* Sn₂ZrTiO₆ (I4mm, #107): GGA-PBEsol hole mass (harmonic mean over directions) 0.468 m_e
* fcc silver: GGA-PBEsol bulk modulus 119 GPa [measured: bulk modulus = 103 GPa (fcc, isothermal)]
* L1₁-ordered CuPt, at the lattice parameters of NiPt: MS2 mean Fermi velocity 7.639 10⁵ m/s
* TaCu (Pm3̄m, #221), starting from the P4/mmm structure: GGA-PBE (remark: doubtful) density of states within about 0.2 eV of the Fermi level 0.477 states/eV per atom, mean Fermi velocity 3.456 10⁵ m/s
* AuGaSeTe (P6̄m2, #187), at the lattice parameters of InGaSeTe: PBE+D3 density of states within about 0.2 eV of the Fermi level 0.419 states/eV per atom
* FeCoPt (C2/m): GGA-PBEsol theoretical band gap 0.00 eV
* HgPbSSe (P3m1, #156): PET-OMAD-S (machine-learned potential) volume 31.7 Å³/atom
* Sc₂Y₃AlN₆ (P2/m, #10): SevenNet-l3i5 (machine-learned potential) formation energy -1.59 eV/atom
* Mg2ZnO3 (Immm), -2.4% biaxial strain in the (010) plane, other dimensions held: GGA-PBEsol lowest optical phonon at the zone centre (negative if imaginary) 184.8 cm⁻¹, mean electronic relative permittivity 3.691
* Ga₄TeSeS₂ (P3m1, #156), +0.8% (0001) biaxial strain: HSE06@PBE theoretical smallest direct gap 0.859 eV
* ZrSiC₂ (P3m1, #156): GGA-PBE density 4.426 g/cm³, mean distance to the nearest neighbour 2.005 Å, lattice constant a 3.323 Å, lattice constant c 16.88 Å, mean distance from the Zr site to its 4 nearest neighbours 2.150 Å
* GaBP2 (R3m): r²SCAN volume 15.8 Å³/atom
* Mo₄SSeTe₆ (Pm, #6), uniaxially strained by +1% along [010]: r²SCAN+D3(BJ) longest distance from Mo to its first shell of neighbours 2.726 Å, mean transverse strain -0.205 %
* RbPbInP2 (P-4m2): GGA-PBEsol density 4.344 g/cm³, mean distance to the nearest neighbour 2.904 Å, lattice constant a 4.877 Å, lattice constant c 7.543 Å, mean distance from the Pb site to its 4 nearest neighbours 2.761 Å
* InGaP₂ (R3̄m, #166): r²SCAN+SOC theoretical band gap 0.00 eV [measured: InGaP2 (phase not stated): band gap = 1.8 eV]
* CdHgTe2 (P3m1), +0.5% biaxial strain in the (0001) plane: PET-MAD-S 1.6+D3(BJ) (machine-learned potential) volume 35.0 Å³/atom